Calculated properties

crystal	symmetry	system	theory	remark	result
Rb₂NaMoF₆	Fm3̄m	-	r2SCAN+U	-	rms displacement along one axis at 0 K (Rb) 0.052 Å; rms displacement along one axis at 0 K (Na) 0.059 Å; rms displacement along one axis at 0 K (Mo) 0.036 Å; rms displacement along one axis at 0 K (F) 0.074 Å
Sn₂TeSe₆	C2/m	electrons	r2SCAN+SOC	The undoped crystal's own electrons and holes change the coefficient by 10 μV/K or more up to 10¹⁹ per cm³ at 600 K and up to 10²⁰ at 900 K, and the second set's often at heavier doping and lower temperature too. Those values hang on the gap, and on giving electrons and holes the same relaxation time. r2SCAN usually makes a gap too narrow. HSE06 gives these bands a gap of 0.58 eV	Seebeck coefficient at 600 K (doping 1e+18 per cm³) -136 μV/K; Seebeck coefficient at 600 K (doping 1e+19 per cm³) -319 μV/K; Seebeck coefficient at 600 K (doping 1e+20 per cm³) -194 μV/K; Seebeck coefficient at 600 K (doping 1e+21 per cm³) -59 μV/K
hexagonal CsNiF3	P63/mmc	-	r2SCAN+U and HSE06	-	strongest infrared line 334 cm-1; strongest infrared line's intensity 318 km/mol; total infrared intensity 791 km/mol; highest polar longitudinal frequency 460 cm-1
Sr₂MnMoO₆	I4/m	-	r2SCAN+U and HSE06	-	highest polar longitudinal frequency 778 cm-1
HfGeO₄	I4₁/amd	electrons	HSE06+SOC	-	Seebeck coefficient at 600 K (doping 1e+18 per cm³) -488 μV/K; Seebeck coefficient at 600 K (doping 1e+19 per cm³) -293 μV/K; Seebeck coefficient at 600 K (doping 1e+20 per cm³) -121 μV/K
Ca₃Te₂S	P3̄m1	T = 600 K	r2SCAN+rVV10	-	cubic forces at classical thermal displacements percent of harmonic 27; four phonon percent of heat carrying phonons scattering 14; tunnelling percent of conductivity 7
SrZn₂As₂	P3̄m1	holes	HSE06+SOC	-	highest power factor over relaxation time (300 K) 4.1 ×10¹⁰ W/(m K² s); highest power factor over relaxation time (600 K) 14 ×10¹⁰ W/(m K² s); highest power factor over relaxation time (900 K) 29 ×10¹⁰ W/(m K² s)
Y₂TeO₆	P2₁2₁2₁	-	r²SCAN	-	largest longitudinal e 0.26 C/m²; largest longitudinal d 2.0 pC/N; largest shear d 5.8 pC/N; size of hydrostatic d 0.0 pC/N; largest longitudinal g 18.0 mV m/N; largest thickness coupling k2 0.3 %
B20 FeGe	P2₁3	Fe 2p core level, reference: LaFePO, in space group 129	r²SCAN	-	binding energy from the Fermi level 707.07 eV; binding energy shift 0.27 eV; initial state part of the shift 0.38 eV; screening part of the shift -0.11 eV
perovskite YGaO3	Pnma	Y 3d core level, reference: yttrium, in space group 194	r²SCAN	-	binding energy from the valence band top 154.87 eV; binding energy shift -0.93 eV; initial state part of the shift -3.27 eV; screening part of the shift 2.34 eV
ZrSiO4	I41/amd	-	r²SCAN	-	thermal pressure at 300 K (a) 1.7 MPa/K; thermal pressure at 300 K (b) 1.7 MPa/K; thermal pressure at 300 K (c) 2.6 MPa/K
CaFeF₆	P1̄	-	r2SCAN+U and HSE06	-	highest polar longitudinal frequency 721 cm-1
ZnAl₂Te₂Se₂	P1	-	r²SCAN	signs depend on the cell's orientation	second-harmonic coefficient (d14) 25.9 pm/V; second-harmonic coefficient (d22) 4.97 pm/V; second-harmonic coefficient (d23) 4.79 pm/V; second-harmonic coefficient (d32) -4.28 pm/V; second-harmonic coefficient (d11) 3.35 pm/V; second-harmonic coefficient (d31) 3.02 pm/V
K₂ZnTe₂	Ibam	-	r2SCAN+rVV10	-	highest phonon frequency 195 cm-1; mean phonon frequency 103 cm-1; Debye temperature of the mean phonon frequency 197 K; widest phonon gap 0 cm-1; zero point energy 19.1 meV/atom; isochoric specific heat at 298 K 0.305 J/(g K)
AgCrTe2	R3m	-	r2SCAN+rVV10	may be too low, without LO-TO splitting	highest phonon frequency 240 cm-1
three-layer Aurivillius La₂Bi₂Ti₃O₁₂	-	holes	HSE06+SOC	-	Seebeck coefficient at 600 K (doping 1e+18 per cm³) 776 μV/K; Seebeck coefficient at 600 K (doping 1e+19 per cm³) 578 μV/K; Seebeck coefficient at 600 K (doping 1e+20 per cm³) 382 μV/K; Seebeck coefficient at 600 K (doping 1e+21 per cm³) 201 μV/K